Computed values

compound & case & theory & remark & result \\
\hline
V_O defect in the interface region of a-Al2O3 on a-In3GaZn2O8 & interface 2, depth 3.2 Å into a-Al2O3, 3 aluminum neighbors & HSE06 hybrid DFT & one site in one model; one charge is only metastable; a nearby site is lower; a lower state of another sort isn't counted; not converged with the cell's size; a lower structure may be missing; this method missed its lab check & +2/+1 CTL referenced to the VBM of amorphous In3GaZn2O8 4.12 eV; separation between the amorphous In3GaZn2O8 conduction-band edge and the +2/+1 trap level, EC − Et -1.86 eV; +2/+1 CTL referenced to the VBM of amorphous Al2O3 4.47 eV; separation between the amorphous Al2O3 conduction-band edge and the +2/+1 trap level, EC − Et 0.96 eV; +2/0 CTL referenced to the VBM of amorphous In3GaZn2O8 3.45 eV; separation between the amorphous In3GaZn2O8 conduction-band edge and the +2/0 trap level, EC − Et -1.18 eV \\
wurtzite BeO with Mg on 4.17% of the cation sites & stress-free, one quasi-random Be46Mg2O48 cell & HSE06 hybrid DFT & not checked against measurements & vL along c at constant D 12.33 km s⁻¹ \\
elementary step Si2H6_ad → 2 SiH3_ad on Rh(111) with a Si precoverage of 9.9 × 10¹⁴ atoms/cm² & surface cell area 1.01 nm² & rev-vdW-DF2 & not checked against measurements & ΔrE for separately adsorbed species -1.31 eV \\
a-InGaZnO (In:Ga:Zn = 3:1:1) & O atom (bonded to 2 In and 1 Zn; 3.21 Å from the defect) at an O vacancy (charge +2; the missing O was bonded to 2 In and 2 Zn; nearest metals Zn at 2.2 Å, In at 2.4 Å, In at 2.5 Å, Zn at 2.7 Å and Ga at 3.4 Å) & r2SCAN meta-GGA & not checked against measurements; a learned potential made the glass; without the cell's charged background, about 0.2 eV higher per unit of positive charge; with the core hole its sign may differ & initial-state oxygen 1s core-electron binding energy minus its mean value in the film without defects 0.33 eV; initial-state O 1s core-level binding energy shift relative to the same atom in the defect-free structure 0.29 eV \\